r²SCAN run on α-quartz SiO2 [P3_221], O-H pair (O_i–H_i), total magnetic moment 1 μB for q = 0 and 0 μB for q = -1, metastable configuration at q = 0 (remark: such energies were too low in their lab check) finished: vertical emission energy if radiative (electron capture at charge 0) = 2.64 eV, vertical photoionization energy (electron release from charge -1) = 6.01 eV, vertical emission energy if radiative (hole capture at charge -1) = 0.59 eV, vertical photoionization energy (hole release from charge 0) = 3.96 eV
transition-state theory on ωB97M-V//r2SCAN+rVV10 run on α-Al2O3(0001), hydroxylated, 15.3 bridging OH groups/nm², reaction O-H* + O-AlMe2* → (O)2AlMe* + CH4 (later ligand exchange; following O-H* + AlMe3 → O-AlMe2* + CH4; the grafted Al is bonded to one O and one OH of the surface), surface supercell of 1.37 nm² (remark: r2SCAN+rVV10 missed its lab check on barriers) finished: log10 of the rate constant of crossing the barrier in s⁻¹ (100 °C) = 2.7, log10 of the rate constant of crossing the barrier in s⁻¹ (200 °C) = 4.9, log10 of the rate constant of crossing the barrier in s⁻¹ (300 °C) = 6.3, log10 of the rate constant of crossing the barrier in s⁻¹ (400 °C) = 7.3